Calculated properties

SeTe5W3, freestanding sheet by r²SCAN (remark: doubtful) → ionization potential (IP) 4.83 eV